Simulation summary

At the rev-vdW-DF2 level, HgBr (P6<sub>3</sub>mc, hexagonal) shows a relative total energy (I4/mmm phase taken as zero) of 326.1 meV per atom. According to PBEsol, α-cristobalite SiO2 (P41212) has a relative total energy (I4/mmm phase taken as zero) of -14.81 meV per atom. At the PBE+D3 level, BaS<sub>2</sub> (Cmmm, orthorhombic) (remark: doubtful: it includes the strain energy of another functional's geometry) shows a relative total energy (I4/mmm phase taken as zero) of -4.25 meV per atom. At the PBE level, NaAgO (F-43m, cubic) shows a relative total energy (I4/mmm phase taken as zero) of 308.0 meV per atom. At the PBEsol level, Ta<sub>2</sub>O<sub>5</sub> (Pbam, orthorhombic) shows a relative total energy (I4/mmm phase taken as zero) of -55.48 meV per atom.